Compound	Space group	Method	CIELAB lightness L*	a* value	Colour coordinate b*	Chroma (C*_ab)
hexagonal La3IrPt2Sn3	#189	r2SCAN meta-GGA	74	5	0.00	5
tetragonal Hf2NiZn	#123	r2SCAN meta-GGA	75	1	0.00	1
tetragonal TaVRu2	#123	r2SCAN meta-GGA	81	1	-3	3
tetragonal ThGeSe	#139	r2SCAN meta-GGA	65	-1	-6	6